First-principles data

With r2SCAN meta-GGA, we obtain for an Ga-atom interstitial in amorphous SiCN:H film material with hydrogen concentration of 21 at.% (charge state q = 0, arithmetic mean over cells) (remark: the glass is a bond-switching model; charge or spin leaves the guest in some cells) a Ga Bader charge, transition-state configuration of migration of 0.50 e and an elastic strain energy of the glass network at the migration transition state of -0.59 eV.

Calculations on gaseous VCl3(OSiMe3) (name: trichloro(trimethylsiloxo)vanadium) with binary-encounter-Bethe (BEB) theory on G0W0 levels//ωB97X-D3(BJ) (remark: not checked against measurements) yield an ionization rate constant Kiz for Maxwellian electrons at Te = 2 eV of 4.6e-16 m³/s, an ionization rate constant Kiz for Maxwellian electrons at Te = 3 eV of 4.6e-15 m³/s, an ionization rate constant Kiz for Maxwellian electrons at Te = 5 eV of 3.4e-14 m³/s and an ionization rate constant Kiz for Maxwellian electrons at Te = 10 eV of 1.9e-13 m³/s.

Calculations on the Hf_Al–Ti_Al complex in wurtzite aluminium nitride (charge -1, spin 3/2, about C1 symmetry, nucleus: Ti with 4 N at 2.07 to 2.18 Å, part of the defect and with the most spin) with PBEsol on HSE06 geometries (remark: the ground state is unsure) yield a spin-up minus spin-down electron count in the atom's Voronoi cell of 1.507 electrons.

With r2SCAN meta-GGA, we obtain for a vanadium-for-Nb substitution in ferroelectric lithium metaniobate (No. 161) a nearest-neighbour V–O distance, charge state +4 of 1.66 Å, a Δr(V) from the lattice site, q = +4 of 0.68 Å, a nearest-neighbour V–O distance, charge state +3 of 1.69 Å, a Δr(V) from the lattice site, q = +3 of 0.45 Å, a nearest-neighbour V–O distance, charge state +2 of 1.70 Å and a Δr(V) from the lattice site, q = +2 of 0.34 Å.

Calculations on the reaction Te-O + NH3 → Te-NH2 + H-O of one molecule with one Te-O bond in amorphous TeO2 (mean over 3 typical bonds) with rev-vdW-DF2 on r2SCAN+rVV10 geometries (remark: barely checked against measurements; a learned potential made the glass; probably about 0.2 eV too low, to judge by coupled cluster on molecules; many such bonds gave no path; at some sites the attacked bond doesn't fully break; at some sites a higher saddle may lie on the way; at some sites it includes the molecule's move from another atom, where it may react more easily) yield a barrier height from the molecule's lowest-energy configuration adjacent to the bond of 1.70 eV.

With LC-ωPBE-D3(BJ)/SMD//B3LYP-D4, we obtain for aqueous-phase oxidation by the ClO⁻ anion of the Ge–H bond in SiGe modeled as a GeH2(SiH3)–H cluster (3 additional explicit water molecules, 1 M etchant, single-step oxidation) (remark: this method missed its lab check) a ΔG(separated reactants → reactant complex) at 25 °C of 31.4 kJ mol⁻¹, a Gibbs energy of the transition state relative to the separated reactants (Ge-O forms, H-O forms, Ge-H breaks and O-Cl breaks, 25 °C) of 158.3 kJ/mol and a G(product complex) − G(separated reactants) at 25 °C of -308.4 kJ mol⁻¹.

Calculations on a Ga atom (bonded to 5 O at 1.84 to 2.00 Å) in non-crystalline Ga-Zn oxide of metal composition Ga:Zn = 2:1 (defect-free, melt-quenched sample 4) with r2SCAN with semicore states (remark: such values missed their lab check; a learned potential made the glass) yield a gallium-71 quadrupolar coupling C_Q of 5.6 MHz.

Calculations on the gas-phase ligand exchange (hfac)Ir(CO)2 + HI → IrI(CO)2 + hfacH (Hhfac: hexafluoroacetylacetone (enol), hfac: hexafluoroacetylacetonate) with r2SCAN-D4//ωB97X-D3(BJ) (remark: the same calculation in ωB97M-V missed its lab check on activation energies; a far lower saddle may exist) yield a singlet TS enthalpy at 298 K with respect to the isolated reactants (step 2 of 2) of 15.7 kJ mol⁻¹.

With r2SCAN+rVV10, we obtain for the reaction O-H* + AsCl3 → O-AsCl2* + HCl (first ligand exchange) on hydroxylated monoclinic HfO2(-111), with 2.3 terminal OH and 2.3 bridging OH per nm² (cell area 1.31 nm²) (remark: not checked against measurements; includes a rearrangement of the surface; the reference surface relaxed to a lower form; the surface rearranged as it relaxed) an adsorption energy E_ads of the reactant (negative = exothermic) of -1.38 eV.

With r2SCAN ΔSCF on r2SCAN+rVV10 geometries, we obtain for an O atom (bonded to C, and to In of the surface) of intact adsorbed HCOOH on bare InP(110) surface (coverage 0.68 × 10¹⁴ cm⁻²) (remark: its lab check passed, but had no case like this; less sure, as electrons probably drifted into a level that the hole pulls down) an O 1s binding energy (referenced to the vacuum level of the adsorbate-free surface, calibrated to one measured line) of 537.66 eV.

Calculations on Si–O scission by H2F3⁻(aq) in Si(OH)3-OPO(OH)2 (PSG cluster model) (with 3 extra explicit water molecules and 1 M etchant, via an associative route) with LC-ωPBE-D3(BJ)/SMD//B3LYP-D4 (remark: this method missed its lab check; the change with temperature is unreliable) yield a per-bond log10 TST rate (rate in s⁻¹) for 1 M etchant at T = 80 °C of 6.6.

Calculations on a regular Si-Si bond with added F near the interface of SiO2 on Si(001) (model 2) (1.9 Å into the Si from interface 1) with HSE06 hybrid DFT (remark: one site in one model; this method missed its lab check) yield an a_iso (29Si, atom with the most spin, q = 0) of -493.0 MHz.

With RPBE//rev-vdW-DF2, we obtain for RuCl2(CO)3 adsorbate on RuSi(110) in the CsCl structure, terminated by both Ru and Si, carrying 4.1 preadsorbed I per nm² (supercell area of 0.97 nm²) (remark: the same calculation in rev-vdW-DF2 missed its lab check on clean surfaces; it binds differently on the clean surface) a change in adsorption energy relative to the clean surface (positive = weaker binding) of 0.88 eV.

Calculations on the aqueous conversion of [AsO2(H3SiO4)2]⁻ (tetrahedral, singlet, ligand bound by 2 O, protonated at O ×6) to [AsO(H3SiO4)2(OH)2]⁻ (trigonal bipyramidal, singlet, ligand bound by 2 O, protonated at O ×6) (balanced by liquid water; ligand, in any protonation state: silicate) with r2SCAN-D4/SMD//B3LYP-D4 with no outer waters (remark: not checked against measurements) yield a standard Gibbs free energy change at 25 °C of 22.7 kJ mol⁻¹.

With DD-PBE0, we obtain for the O-site F dopant in low-density a-InGaZnO4 (4.75 g/cc) (former O site (originally 2 × Ga at 1.84/2.02 Å, 1 × In at 2.25 Å, 1 × Zn at 2.35 Å)) (remark: a learned potential made the glass; not checked against measurements; one site in one model) a Fermi level, counted upwards from the conduction band minimum, at which the ion takes two electrons and parts into a neutral O vacancy and a distant ion (charge +1) of -0.07 eV.

With HSE06 on r2SCAN geometries, we obtain for migration of the Ru interstitial in Ta4N5 (No. 87) (remark: not checked against measurements; a lower path may be missing; a hybrid on so coarse a k-mesh is unreliable in a metal) an Em (3D) of 4.35 eV.

With r2SCAN meta-GGA, we obtain for Ag impurity in rhodium monosilicide (No. 62) (chemical-potential range limited by precipitation of the pure elements or by vacancies forming spontaneously, without other compounds as competing phases) (remark: not checked against measurements) a Q_int (equilibrium, Rh-rich, from the most stable site) of 3.19 eV and a Q_int (equilibrium, Si-rich, from the most stable site) of 4.31 eV.

With RPBE ΔSCF on r2SCAN+rVV10 geometries, we obtain for a C atom (bonded to 3 H and C) of intact adsorbed acetic acid on Pd(111) (clean surface) (coverage 0.95 × 10¹⁴ cm⁻²) (remark: the hole is probably overscreened in this small cell; a charge-transfer final state, so the main line may lie higher) a C 1s core-level binding energy (CLBE, Fermi-level reference, aligned to one measured peak) of 285.75 eV.

With HISS + one-dimensional multiphonon theory with HSE06 coupling, we obtain for the Au_Ti defect in antiferrodistortive strontium titanium trioxide (net magnetization 1 μB (q = 0), 0 μB (q = -1)) (remark: one charge is never the lowest (negative U); depends on the cell's size; may include a distortion of the host itself; such values missed their lab check badly, and real capture can be far faster) a direct NMP electron capture cross section, 300 K, charge state 0 of 8e-16 cm².

With r2SCAN meta-GGA, we obtain for O vacancy with 2 added F atoms near the monoclinic HfO2(001)/amorphous SiO2 interface (d = 0.7 Å from interface 1 into m-HfO2) (remark: one site in one model; includes a wider rearrangement of the stack; involves a charge at which the stack's own anions bond to each other; the same calculation in HSE06 missed its lab check) a (+2/0) charge transition level above the VBM of monoclinic HfO2 of 0.44 eV.

With r2SCAN meta-GGA, we obtain for an O atom (bonded to 4 In; 3.20 Å from the defect) at interstitial H (charge +1; as a hydroxyl; nearest metals Ga at 2.6 Å, In at 2.7 Å, In at 2.8 Å, In at 2.8 Å and Ga at 3.1 Å) in non-crystalline In-Ga oxide of metal composition In:Ga = 2:1 (remark: not checked against measurements; a learned potential made the glass; without the cell's charged background, about 0.2 eV higher per unit of positive charge; with the core hole its sign may differ) an O 1s binding energy shift without final-state effects, relative to the O average in the defect-free film of 0.04 eV and a defect-induced initial-state shift in the O 1s binding energy of the same atom of 0.08 eV.

With r2SCAN ΔSCF, we obtain for an In atom (with a share of the trapped electrons; neighbours O at 2.03, 2.10 and 2.21 Å; nearest metal In at 2.71 Å; 3.85 Å from the defect) at interstitial H (charge -1; as a hydroxyl; nearest metals Zn at 2.4 Å, Zn at 2.7 Å, In at 2.7 Å, In at 2.9 Å and In at 2.9 Å) in amorphous indium gallium zinc oxide with an atomic ratio of In:Ga:Zn = 3:1:1 (remark: not checked against measurements; a learned potential made the glass; metals trap two of the electrons, and in HSE06 such forms are almost never as stable as charge +1; includes a lasting rearrangement of the glass; without the cell's charged background, about 0.2 eV higher per unit of positive charge) an In 3d XPS binding energy shift vs. the mean over In atoms in the defect-free film of -0.27 eV.

With PBEsol on HSE06 geometries, we obtain for the Fe_Ga–Li_Ga complex in β-gallium sesquioxide (No. 12) (charge -1, spin 2, on the Ga site with 4 O at a mean 1.84 Å and the Ga site with 6 O at a mean 2.00 Å, about C1 symmetry, nucleus: Ga with 6 O at 1.93 to 2.07 Å, 3.03 Å from the atom with the most spin) (remark: the isotropic part lacks core polarization) an A_iso(⁶⁹Ga) of 20.0 MHz and a dipolar hyperfine coupling T(⁶⁹Ga) (A∥ = A_iso + 2T) of 1.79 MHz.

Calculations on the Os_C defect in carbon (No. 227) (charge -1, spin 1/2, about C3v symmetry, nucleus: C with 3 C at 1.49 to 1.52 Å and 1 Os at 1.85 Å, 1.85 Å from the atom with the most spin, mean of 3 alike) with PBEsol on HSE06 geometries yield an isotropic ¹³C hyperfine coupling constant of 1.14 MHz, a b(¹³C) (where A∥ = a + 2b) of 2.27 MHz and a spin-up minus spin-down electron count in the atom's Voronoi cell of 0.030 electrons.

With r2SCAN meta-GGA, we obtain for an O atom (bonded to 4 Zn; 2.85 Å from the defect) at an O vacancy (charge 0; the missing O was bonded to 3 Zn; nearest metals Zn at 1.6 Å, Zn at 1.7 Å, Zn at 2.1 Å, Zn at 3.0 Å and Zn at 3.0 Å) in amorphous In-Ga-Zn oxide (In:Ga:Zn = 1:1:4) (remark: such values missed their lab check; a learned potential made the glass) a C_Q(¹⁷O) of 2.04 MHz and an electric-field-gradient (EFG) asymmetry η of 0.28.

With rev-vdW-DF2, we obtain for the reaction Rh(acac)(cod)* → Rh(CH3C(O)CHC(CH2)O)(cod)* + H* on Rh(111) precovered with 7.6 O per nm² (1.57 nm² cell, acac: acetylacetonate, cod: 1,5-cyclooctadiene) (remark: this method missed its lab check on clean surfaces' barriers; the layer rearranges into a higher form than its reference, and a lower one may exist; the layer has a lower arrangement that the search missed; the search may have missed a lower arrangement of the layer) an Ea from the adsorbed reactant of 0.81 eV.

Calculations on the band of the symmetric Co-F stretch of F bonded to two Co and Mo (mixed with the Mo-F stretch of F bonded to two Co and Mo; 2 modes per cell) at the reacting site after the step MoF6 → MoF5* + F* on Co(0001) (clean) (0.8 nm² surface cell) with r2SCAN+rVV10 (remark: such values missed their lab check in r2SCAN+rVV10; the product may have lower forms) yield a harmonic band position averaged over modes with intensities as weights of 364 cm-1.

With HSE06 on r2SCAN geometries, we obtain for an O atom (bonded to 3 In; 3.77 Å from the defect) at interstitial H (charge -1; as H on metal; nearest metals In at 1.8 Å, In at 1.8 Å, In at 3.2 Å, In at 3.5 Å and In at 3.6 Å) in non-crystalline In-Zn oxide of metal composition In:Zn = 2:1 (remark: such values missed their lab check; a learned potential made the glass; usually not the lowest form at this charge; includes a lasting rearrangement of the glass) a C_Q(¹⁷O) of 3.61 MHz.

Calculations on the band of the O-H stretch of OH bonded to Si and Zr (one mode per cell) at the reacting site before the step Zr-O-H* + Hf(NMe2)4 → Zr-O-Hf(NMe2)3* + HNMe2 (earlier: ZrCl4 binds at O-H and loses Cl as HCl, then H2O replaces the grafted group's Cl with OH, releasing HCl (three times)) on hydroxylated α-cristobalite SiO2(101) (single silanols, 4.9 OH/nm²) (1.6 nm² surface cell) with rev-vdW-DF2 (remark: not checked against measurements) yield an IR intensity per cell with the field normal to the surface of 13 km/mol.

With r2SCAN meta-GGA, we obtain for the F-decorated V_N near the interface between Al2SiO5 and GaN(0001) (distance from interface 1 1.5 Å, within GaN, (0001) Ga-face in contact with Al2SiO5) (remark: one site in one model; the defect moves or rebonds away from this site; includes a wider rearrangement of the stack; not checked against measurements) a F binding energy at fixed charge state q = +2 (free-atom reference, positive = bound) of 4.26 eV, a fluorine binding energy referenced to the free atom (Fermi energy at the GaN valence-band maximum, positive if favourable) of 2.21 eV and an energy released on binding a free F atom with the Fermi level in the middle of the GaN band gap of 3.39 eV.

With HISS + transition-state theory with r2SCAN prefactors, we obtain for V_O in a-Ga-Zn-O (Ga:Zn = 5:1) (mean of the values at the individual sites) (remark: a learned potential made the glass; not checked against measurements; leaves out hops that are too fast for the theory, which lowers the mean) a log10 of the vacancy hop rate (s⁻¹), lowest-barrier hop, charge state +2, 100 °C of 2.7, a log10 of the vacancy hop rate (s⁻¹), lowest-barrier hop, charge state +2, 250 °C of 5.7 and a log10 of the vacancy hop rate (s⁻¹), lowest-barrier hop, charge state +2, 400 °C of 7.4.

Calculations on Si on Ga's site with added H near the interface of Si3N4 on the polar faces of GaN (distance from interface 1 3.3 Å, within GaN, (0001) Ga-face in contact with Si3N4) with r2SCAN meta-GGA (remark: one site in one model; not checked against measurements) yield a H binding energy at fixed charge state q = 0 (free-atom reference, positive = bound) of 1.47 eV and an energy cost of removing the bound H as a free atom with EF at the conduction band edge of GaN of 1.07 eV.